First-principles data

We ran r²SCAN on DyCu2Ge2 (space group No. 139) and found that its mass per unit volume is 8.72 g cm⁻³, its energy relative to the most stable decomposition products is -42 meV/atom and its electronic density of states at the Fermi level N(E_F) is 0.22 per eV per atom.
When AlAs (zincblende, F-43m) is measured, the band gap is 2.15 eV (300 K, indirect, excitonic gap, photoluminescence). We ran DD-r²SCANH with spin-orbit coupling on AlAs (space group No. 55) and found that its calculated band gap is 2.48 eV.
When ordered Ta0.25Nb0.75BO4 (space group No. 115) (temperature: 300) is calculated with r²SCAN, the phonon thermal conductivity along the c axis at 300 K from r2SCAN Boltzmann transport calculations is 39.10 W/(m K).
We ran r²SCAN+U on Ni2Cr2Ti2O9(01-11) surface (space group No. 165) and found that its γ_surf is 1.59 J/m².
We ran r²SCAN on Pd3S (space group No. 63) (spin-orbit: if heavy) and found that its electrical resistivity of a square nanowire 8 nm wide at 300 K (r2SCAN, with any SOC correction) is 35.5 μΩ cm.
When BP3O6N2 (space group No. 1) is calculated with G₀W₀@r²SCAN, the calculated minimum direct band gap (G0W0+SOC) is 9.60 eV and the calculated energy difference between the lowest direct and fundamental quasiparticle gaps (G₀W₀ including spin–orbit coupling) is 0.32 eV.
When CdNiO2 (space group R-3m) is calculated with r²SCAN+U, the formation enthalpy is -1.21 eV atom⁻¹.
When Nb6Si5 (space group No. 72) is calculated with r²SCAN, the calculated band gap is 0.00 eV.
We ran r²SCAN on ordered Rb0.5K0.5Sn0.5Si1.5As3 (space group No. 15) and found that its bulk modulus B is 36 GPa.
When ordered Cd0.5Zn0.5SiP2 (space group No. 82) is calculated with an optimally tuned hybrid with spin-orbit coupling, the calculated band gap is 2.19 eV.
When SrIr2O4(0 0 1) surface (space group No. 11) is calculated with r²SCAN, the γ_surf is 1.06 J/m².
We ran HSE06 on Ag9Ir13S24 (space group No. 162) and found that its calculated band gap is 1.76 eV.
When Ca3W2O3N4 (space group Cmc21) is calculated with rev-vdW-DF2, the calculated E_g (direct) is 1.46 eV.
We ran r²SCAN on Rb2Mo3O10 (space group No. 15) and found that its formation enthalpy is -2.21 eV atom⁻¹.
We ran r²SCAN on Cu2ZnTiTe4 (space group No. 144) and found that its mass per unit volume is 5.71 g cm⁻³, its energy relative to the most stable decomposition products is -2 meV/atom and its crystal binding energy relative to isolated atoms is 3.39 eV atom⁻¹.
We ran r²SCAN+U on Cu3TiTa3O11 (space group No. 15) and found that its shear modulus μ is 89 GPa and its elastic modulus (E) is 236 GPa.
When Bi2VTe4 (space group No. 166) is calculated with r²SCAN+rVV10 (remark: the magnetic order is undecided), the net spin moment is 0.43 Bohr magnetons per atom.
We ran r²SCAN on CrCoB8 (space group P2/m) and found that its net spin moment is 0.00 Bohr magnetons per atom.
When VOF3 (space group No. 88) (temperature: 300) is calculated with Boltzmann equation in r²SCAN, the average lattice thermal conductivity at 300 K (r2SCAN) is 0.88 W/(m K), the lattice thermal conductivity along the least conductive direction at 300 K (BTE, r2SCAN) is 0.51 W/(m K), the r2SCAN Boltzmann-transport lattice thermal conductivity anisotropy (highest/lowest direction) at 300 K is 2.12, the r2SCAN BTE mode-averaged phonon linewidth normalized by frequency at 300 K is 4.80 % and the wave-like tunneling fraction of the lattice thermal conductivity at 300 K from the Boltzmann transport equation with r2SCAN is 46.00 %.
When Ge3P4 (space group Pnma) (temperature: 300) is calculated with Boltzmann equation in r²SCAN, the r2SCAN BTE lattice thermal conductivity at 300 K, averaged over x, y and z is 20.53 W/(m K), the κ_lat along the lowest-conductivity axis (T = 300 K, r²SCAN) is 3.84 W/(m K), the lattice thermal conductivity anisotropy κ_max/κ_min at 300 K (r2SCAN) is 12.3, the mode-averaged phonon linewidth normalized by frequency at 300 K with the r2SCAN meta-GGA is 0.3 % and the wave-like tunneling fraction of the lattice thermal conductivity at 300 K from the Boltzmann transport equation with r2SCAN is 0.30 %.
We ran r²SCAN+rVV10 on SnMoO2S2 (space group P3m1) and found that its mass per unit volume is 5.51 g cm⁻³, its energy relative to the most stable decomposition products is 116 meV/atom and its crystal binding energy relative to isolated atoms is 4.88 eV atom⁻¹.
When LiSnBi3 (space group No. 166) is calculated with r²SCAN+rVV10, the mass per unit volume is 8.16 g cm⁻³, the energy relative to the most stable decomposition products is 57 meV/atom, the crystal binding energy relative to isolated atoms is 2.66 eV atom⁻¹ and the electronic density of states at the Fermi level N(E_F) is 0.069 per eV per atom.
When Pt5Se4 (P21/c) is measured, the formation enthalpy is -242.7 kJ/mol (monoclinic, 298 K). When Pt5Se4 (space group No. 14) is calculated with r²SCAN, the formation enthalpy is -0.38 eV atom⁻¹.
When the (001) surface of Ba2Sr3Ge2N6 (space group C2/c) is calculated with r²SCAN, the γ_surf is 0.87 J/m².
We ran r²SCAN+U on K4Cu3O2(BO3) (space group P21/m) and found that its atomic volume is 18.1 Å³/atom.
When Cu3Ti2Nb2O12 (space group No. 201) is calculated with Meep, on r²SCAN+U with the gap of HSE06, the extinction ratio of the wire grid at 193 nm is 26.7 dB and the optical transmission through the wire-grid polarizer (WGP) at 193 nm is 28 %.
When Ca2YN2 (space group No. 164) (spin-orbit: if heavy) is calculated with r²SCAN, the phonon-limited resistivity along the most conductive direction at 300 K is 5.99 μΩ cm, the ρ_max/ρ_min over crystal directions is 86.64, the phonon-limited resistivity at 77 K from the Ziman formula (r2SCAN, including any spin-orbit correction) is 0.64 μΩ cm, the d ln ρ_e-ph/dT at T = 300 K (r2SCAN, SOC-corrected where applicable) is 0.425 % per K, the electron Drude lifetime τ_D at T = 300 K from r2SCAN, with spin–orbit correction if any is 94.9 fs and the unscreened free-carrier plasma energy (r2SCAN meta-GGA, any SOC correction included) is 2.40 eV.
We ran AMSET without the carriers' screening of phonons (r²SCAN's bands fitted to HSE06's, with spin-orbit coupling) on AcAs (space group No. 225) (temperature: 900, bands: hse06, carriers: electrons, doping: 19) and found that its S (AMSET, n_e = 10¹⁹ cm⁻³, T = 900 K) is -164 μV/K, its maximum n-type power factor at 900 K (AMSET) is 23.4 μW/(cm K²), its peak n-type thermoelectric power factor S²σ at 900 K along the most favorable axis, from AMSET is 23.4 μW/(cm K²), its AMSET n-type PF_best/PF_worst at 900 K and the optimal doping for the best axis is 1.0 and its peak n-type ZT at 900 K with an assumed lattice thermal conductivity is 0.80.
We ran r²SCAN on Mo3Al2Si4 (space group No. 21) and found that its bulk modulus B is 198 GPa.
We ran HSE06 on Pb2HgSe3 (space group No. 160) and found that its calculated E_g (direct) is 0.98 eV.
When scacchite (MnCl2) (space group No. 166) (temperature: 300) is calculated with Boltzmann equation in r²SCAN+U+rVV10 (remark: without scattering by spins), the average lattice thermal conductivity at 300 K (dispersion-corrected r2SCAN+U) is 4.1 W/(m K), the r2SCAN+U BTE phonon thermal conductivity κ_ph in the direction of poorest heat conduction at 300 K is 1.09 W/(m K) and the ratio of maximum to minimum directional lattice thermal conductivity at 300 K from the Boltzmann transport equation with r2SCAN+U is 5.17.
When KNaSi2O5 (space group No. 14) is calculated with r²SCAN+rVV10, the shear modulus μ is 29 GPa and the elastic modulus (E) is 74 GPa.